Q: What does r2SCAN+rVV10 give for spinel CdIn2Se4?
A: The density-of-states mass of the electrons is 0.08 mₑ, the electron mass in the lightest direction is 0.08 mₑ, the electron mass in the heaviest direction is 0.08 mₑ, the electrons' distance to the next band at their edge is 0.85 eV, the density-of-states mass of the holes is 6.86 mₑ and the hole mass in the lightest direction is 1.07 mₑ.
When CdIn2Se4 (phase not stated) is measured, the electron mass is 0.15 m_e.

Q: What does r2SCAN give for monoclinic ScNi3CuH4 in Cm, #8?
A: The net magnetic moment is 0.0 μB per atom.

Q: What does r2SCAN give for monoclinic Tc2FeP4 in C2/m, #12?
A: The volume is 14 Å³ per atom.

Q: What does PBEsol give for orthorhombic Ba2BiO2(AsO4) in Cmc21, #36?
A: The least principal strain coefficient in a field along the polar axis is -0.6 pC/N, the largest coupling of a shear thickness vibration is 3.1 %, the largest transverse coefficient e31,f of a clamped film is 0.41 C/m² and the largest harvesting figure e31,f²/ε is 1.5 GPa.

Q: What does optB86b-vdW give for tetragonal WSBr4 in I4, #79?
A: The depth of the polar well is 93.8 meV per atom and the barrier to reversing the polarisation is 93.8 meV per atom.

Task: estimate the r2SCAN+rVV10 result for trigonal YGaI in P-3m1, #164.
Answer: spin polarisation of the current, negative for the minority spin 0.0 %, root-mean-square Fermi velocity 2.81 10⁵ m/s, lowest plasma frequency of any direction 0.71 eV, resistivity times mean free path 93.2 10⁻¹⁶ Ω m², resistivity times mean free path, along the best axis 71.6 10⁻¹⁶ Ω m² and resistivity times mean free path, along the worst axis 234.7 10⁻¹⁶ Ω m²

Q: What does r2SCAN+rVV10 give for orthorhombic LiHfNSe in Pmmn, #59?
A: The volume is 17 Å³ per atom.

Q: What does r2SCAN give for cubic Sc2MoN4 in Fd-3m, #227?
A: The volume is 12 Å³ per atom.

Task: estimate the r2SCAN result for kesterite Cu2HgGeS4.
Answer: formation energy -0.4 eV per atom

Task: estimate the r2SCAN result for cubic Y4PdTe4 in P-43m, #215.
Answer: share of sunlight that a flat surface absorbs 48 %, plasmonic quality −ε1/ε2 at 633 nm 0.33, reflectance at 633 nm 35 %, transmittance of daylight through a film 10 nm thick 75 %, contrast of the reflectance between polarisations at 633 nm 0 points and ratio of the second-greatest to the greatest of the three principal plasma energies 1

Task: estimate the r2SCAN+U result for tetragonal Li3MnOF3 in P4/mmm, #123.
Answer: net magnetic moment 0.0 μB per atom

Q: What does r2SCAN give for rhombohedral HgSi6O12 in R-3, #148?
A: The formation energy is -2.8 eV per atom.

Q: What does r2SCAN give for tetragonal Li2Cu in I4/mmm, #139?
A: The net magnetic moment is 0.0 μB per atom.

Task: estimate the r2SCAN result for Li2MgTiO4 in I-4.
Answer: net magnetic moment 0.0 μB per atom

Q: What does r2SCAN+rVV10 give for monoclinic Li2PtSe3 in C2/m, #12?
A: The lowest optical vibration at Γ is 68 cm⁻¹ and the highest vibration at Γ, with the longitudinal shift is 368 cm⁻¹.

Q: What does r2SCAN give for rhombohedral AgCd(NO2)3 in R3, #146?
A: The volume is 13 Å³ per atom.

Q: What does r2SCAN+rVV10 give for hexagonal ordered MoSe1.5S0.5 in P-6m2, #187 (remark: without LO-TO splitting)?
A: The highest zone-center phonon frequency is 399 cm⁻¹.

Q: What does r2SCAN give for trigonal TiTa3S8 in P-3m1, #164?
A: The formation energy is -1.3 eV per atom.

Q: What does r2SCAN+rVV10 give for trigonal Pt3Sn2Te2 in P-3m1, #164?
A: The net magnetic moment is 0.0 μB per atom.

Task: estimate the r2SCAN result for trigonal SrMg2SiH2 in P-3m1, #164.
Answer: net magnetic moment 0.0 μB per atom

Task: estimate the r2SCAN result for cubic Cu2NiSn in F-43m, #216.
Answer: calculated band gap 0.0 eV

Task: estimate the r2SCAN result for cubic LuScAl2 in Fm-3m, #225.
Answer: density 5.63 g/cm³, energy above competing phases 22 meV/atom, cohesive energy 4.32 eV/atom and states at Fermi level 0.29 per eV per atom

Task: estimate the PBE result for hexagonal TiIrBe in P-62m, #189.
Answer: formation energy -0.8 eV per atom

Q: What does r2SCAN+rVV10 give for rhombohedral YNiGa4Ge2 in R-3m, #166?
A: The volume is 18 Å³ per atom.

Q: What does r2SCAN+rVV10 give for ZrO(C4O4) in P4/m (remark: without LO-TO splitting)?
A: The highest zone-center phonon frequency is 1872 cm⁻¹.

Q: What does the Bethe-Salpeter equation (on r2SCAN's bands) give for monoclinic KCN4 in C2/m, #12?
A: The binding energy of the lowest singlet exciton by the Bethe-Salpeter equation is 2.179 eV, the height of the first bright exciton above the lowest singlet is 284 meV, the total oscillator strength of the first bright exciton is 0.14 per nm³, the best-polarised oscillator strength of the first bright exciton is 0.4 per nm³ and the height of the lowest singlet exciton above the lowest triplet is 1205.1 meV.

Task: estimate the r2SCAN+rVV10 result for hexagonal La3Cu2Si4 in P-62m, #189.
Answer: field gradient Vzz at Cu 5.01 10²¹ V/m², asymmetry η of the gradient at Cu 0.00, quadrupole resonance frequency of ⁶³Cu 13.32 MHz and quadrupole coupling of ⁶³Cu 26.64 MHz

Q: What does r2SCAN give for Ba3TiO4(O2) in P4/mmm?
A: The density is 5.67 g/cm³, the energy above competing phases is 51 meV/atom and the cohesive energy is 5.66 eV/atom.

Task: estimate the r2SCAN result for tetragonal Li3BeAsS in P4/nmm, #129.
Answer: net magnetic moment 0.0 μB per atom

Q: What does r2SCAN+U give for Bi2WO6 in Fmm2?
A: The calculated band gap is 2.8 eV.

Task: estimate the r2SCAN+rVV10 result for orthorhombic KBaBiSb2 in Imm2, #44.
Answer: volume 36 Å³ per atom

Q: What does r2SCAN give for tetragonal ScTiTaO6 in P42nm, #102 (remark: without LO-TO splitting)?
A: The highest zone-center phonon frequency is 841 cm⁻¹.